Simulation summary

Calculations on GaNi2Mn2 (I4mm, #107) with r2SCAN (remark: the magnetic order is undecided) yield a largest local moment of 3.81 μB, a magnetic polarization J of 1.63 T, an abs((N_↑ − N_↓)/(N_↑ + N_↓)) at EF of 31 % and an energy advantage of parallel spin alignment over the best alternative arrangement of 1.9 meV per magnetic atom.
With r2SCAN, we obtain for Ru3Na5O10 (C2/m, #12) a largest local moment of 1.45 μB and a magnetic polarization J of 0.00 T.